DFT results

cubic ZrN [No. 225], B_i center, B takes a site of N and pushes that atom out, under 1 bar each of B2H6 and H2, if no compound forms by DFT-r2SCAN (remark: not checked against measurements) -> log10 of the boron solubility (atoms per host atom) at 100 °C -41.1, log10 of the boron solubility (atoms per host atom) at 400 °C -20.3, log10 of the boron solubility (atoms per host atom) at 800 °C -10.5
cubic ZrC [No. 225], B_i center, under 1 bar each of B2H6 and H2, if no compound forms by PBEsol on rescaled r2SCAN geometries (remark: not checked against measurements) -> log10 of the boron solubility (atoms per host atom) at 100 °C -24.8, log10 of the boron solubility (atoms per host atom) at 400 °C -11.3, log10 of the boron solubility (atoms per host atom) at 800 °C -4.9